DFT results

ωB97M-V//r2SCAN+rVV10 gives the reaction Al* + 3 F* + 2 HI(g) → Al vacancy + AlFI2(g) + 2 HF(g) at a top Al atom (originally bonded to 6 F) on α-AlF3(01-12) at the hexacoordinated surface site (lateral cell area of 1.92 nm²) (remark: r2SCAN+rVV10 missed its lab check on which materials etch) an overall reaction energy per removed atom of 6.17 eV.

r2SCAN+rVV10//rev-vdW-DF2 predicts that the reaction CH3CH2OH* → CH2CH2OH* + H* on Mo(110) precovered with 2.7 CH2CHCH2 per nm² (1.12 nm² cell) (remark: the same calculation in rev-vdW-DF2 missed its lab check on clean surfaces' barriers) has a forward activation barrier from the adsorbed reactant of 0.69 eV, an activation barrier for the back reaction starting from separately adsorbed products of 1.20 eV and a transition-state destabilisation relative to the clean surface, both energies referenced to the gas (positive = less stable) of 0.34 eV.

RPBE on rescaled r2SCAN geometries gives the bromine interstitial in TaN (tantalum mononitride) in P-62m (lowest-energy site, Br kicks out N and occupies its site, Br coordinated by 5 Ta and 4 N, host N displaced off-lattice, Br referenced to HBr with H2 as by-product) (remark: not checked against measurements; the small cell strains the interstitial, raising its energy) a solution energy without ZPE correction of 9.53 eV and an E_sol incl. r2SCAN ZPE of 9.56 eV.

rev-vdW-DF2 on r2SCAN+rVV10 geometries gives the reaction Si-O + HCl → Si-Cl + H-O of one molecule with one Si-O bond in amorphous La2Si2O7 network (for one 1.6 Å Si–O bond chosen for a low-energy transition state, attacked Si bonded to 4 O, leaving O bonded to 1 Si and 2 La at 95° and 116° to that bond) (remark: the same calculation in r2SCAN+rVV10 missed its lab check on reaction energies; a learned potential made the glass; other bonds change too; the search is unsure in glasses with a metal; the molecule falls apart with no barrier; the attacked bond doesn't fully break) a ΔE_rxn (vs. free molecule + empty glass, negative = favourable) of 0.48 eV.

PBEsol on HSE06 geometries predicts that interstitial H (charge -1; 4.2 Å into the monoclinic HfO2 from the interface; nearest its centre are H at 0.0 Å, Hf at 2.1 Å and Hf at 2.1 Å) in a stack of HfO2 (monoclinic, (001) orientation) on SiO2 (amorphous) (remark: atoms' shifts narrowly missed their lab check; one small model of the interface) has a defect-induced initial-state Hf 4f binding-energy shift for one atom 2.1 Å from the defect center (lower-valued of 2 site types at that distance) of -0.04 eV, a defect-induced Hf 4f core-level binding energy shift (initial-state approximation, single atom at 2.1 Å from the defect centre, higher-valued of 2 groups there) of 0.20 eV, a defect-induced initial-state O 1s CLS of a single atom at 2.2 Å from the centre of the defect of -0.06 eV, a mean initial-state O 1s core-level shift (CLS) in binding energy due to the defect for 2 atoms at 2.3 Å from its centre of -0.21 eV, a defect-induced initial-state O 1s binding-energy shift for one atom 2.6 Å from the defect center (lower-valued of 2 site types at that distance) of -0.20 eV and a defect-induced O 1s core-level binding energy shift (initial-state approximation, single atom at 2.6 Å from the defect centre, higher-valued of 2 groups there) of -0.14 eV.

DD-RSH-CAM gives strontium on the aluminum site in zinc-blende aluminium phosphide in F-43m (remark: not converged with the cell's size; this method missed its lab check) an E(+1/0) - E_VBM of 0.56 eV and a donor ionization energy (+1/0) of 1.93 eV.

optB88-vdW//rev-vdW-DF2 gives SiFCH3 adsorbed on the Si-terminated Mo5Si3(110) surface (remark: the same calculation in rev-vdW-DF2 missed its lab check) an E_f (vs. CH4(g), SiH4(g), HF(g), H2(g)) of -1.94 eV.

LDA predicts that zinc-blende-type AlN alloyed with Ga and Lu at cation fractions of 4.17% and 4.17%, respectively (cell and ions relaxed to zero stress, single Al44Ga2Lu2N48 SQS cell) (remark: not checked against measurements) has an E − E_wz of 47.2 meV per formula unit.

r²SCAN gives an O atom (bonded to 4 Zn; 3.47 Å from the defect) at interstitial H (charge -1; as H on metal; nearest metals Zn at 1.6 Å, Zn at 1.8 Å, Zn at 2.7 Å, Zn at 3.0 Å and Ga at 3.1 Å) in amorphous indium gallium zinc oxide with an atomic ratio of In:Ga:Zn = 1:1:4 (remark: such values missed their lab check; a learned potential made the glass; usually not the lowest form at this charge) a ¹⁷O quadrupole coupling constant (C_Q) of 1.64 MHz and an EFG asymmetry parameter η of 0.88.

r²SCAN gives a silicon–fluorine defect pair (Si_La–F_O) in A-type lanthana (charge +2, at a 6-fold site of O, Cs symmetry, atom: the defect's F, with 5 La and 5 O as neighbours) a highest single-atom vibrational wavenumber with all other atoms frozen of 270 1/cm, a ν̃_E (intermediate-stiffness axis, all other atoms fixed) of 201 1/cm and an Einstein-oscillator wavenumber ν̃_E for one atom vibrating along its axis of smallest force constant in an otherwise rigid lattice of 196 1/cm.

HSE06 on r2SCAN geometries predicts that Si (Fd-3m) with O on 3.12% of the Si sites (1.5×10²¹ cm⁻³) (periodic array of neutral dopants, at the undoped r2SCAN lattice, site symmetry mm2, no spin-orbit coupling) (remark: not checked against measurements; the host is distorted throughout the cell) has a doping-induced shift of the lowest sublevel of the split valence band edge of -0.313 eV, a weight of the lowest split VBM level in the spectral function of 43 %, a dopant-induced energy shift of the second-lowest-lying state split from the valence-band edge of 0.147 eV, a share of the valence-band-edge spectral weight in the second-lowest split level of 28 %, a doping-induced shift of the third-lowest split valence band edge level of 1.304 eV and a third-lowest split VB-edge level spectral weight of 12 %.

r²SCAN predicts that an In atom (bonded to 5 O; 3.22 Å from the defect) at interstitial H (charge -1; as a hydroxyl; nearest metals Zn at 2.6 Å, In at 2.6 Å, In at 2.7 Å, In at 2.8 Å and In at 2.8 Å) in amorphous In-Zn oxide (In:Zn = 5:1) (remark: not checked against measurements; a learned potential made the glass; it may ionize in a larger cell; metals trap two of the electrons, and in HSE06 such forms are almost never as stable as charge +1; includes a lasting rearrangement of the glass; without the cell's charged background, about 0.2 eV higher per unit of positive charge; with the core hole its sign may differ) has an initial-state indium 1s core-electron binding energy minus its mean value in the film without defects of 0.04 eV and a ΔE_B(In 1s, initial state) with respect to the same site in the defect-free cell of -0.03 eV.

r2SCAN+rVV10//rev-vdW-DF2 predicts that the decomposition of adsorbed Al(CH3CH(CH2)CH3)2(Me-amd) to adsorbed Al(CH3CH(CH2)CH3)2 and adsorbed Me-amd on the Al/Ru-terminated (110) surface of RuAl (Me-amd: N,N'-dimethylacetamidinate) (remark: this method puts whole depositions too far uphill; the slab's lower magnetic state isn't used) has a ΔE_rxn (species adsorbed separately) of 0.10 eV.

ωB97M-V without VV10//ωB97X-D3(BJ) gives gaseous CoCp(C2Me2)(CO) (name: (2-butyne)(carbonyl)(cyclopentadienyl)cobalt) (remark: not checked against measurements) an orientationally averaged static electronic polarizability of 21.1 Å3.

PBE0-D3(BJ)/SMD//B3LYP-D4 predicts that HF-mediated Si–O bond scission in the SiO2 model cluster Si(OH)F2-OSiH3 in water (no further explicit waters, etchant at 1 mol/L, associative path) (remark: this method missed its lab check) has a ΔG(separated reactants → reactant complex) at 25 °C of 6.8 kJ mol⁻¹, a Gibbs free energy difference ΔG at 25 °C of transition state 1 (Si-F formation accompanied by H transfer) with respect to the sum of the isolated reactants of 96.0 kJ mol⁻¹, a relative free energy ΔG of the adduct IM1 at 25 °C (separated reactants taken as zero) of 6.1 kJ mol⁻¹, a ΔG(separated reactants → TS2) at 25 °C (H transfer) of 89.9 kJ mol⁻¹, a Gibbs free energy of the second intermediate (adduct) relative to the separated reactants at 25 °C of 22.7 kJ mol⁻¹ and a free energy of the product complex with respect to the isolated reactants at 25 °C of -0.9 kJ mol⁻¹.

r2SCAN on HSE06 geometries gives rhodium on the zinc site in zincite (zinc(II) oxide) (charge 0, spin 3/2, about C3v symmetry, nucleus: O with 4 Zn at 1.96 to 1.98 Å, 5.01 Å from the atom with the most spin, mean of 6 alike) (remark: in a test radical the isotropic part was over 25% off the all-electron value) a ¹⁷O A_iso of -1.36 MHz and a ¹⁷O anisotropic hfi parameter (A∥ − a)/2 of -0.25 MHz.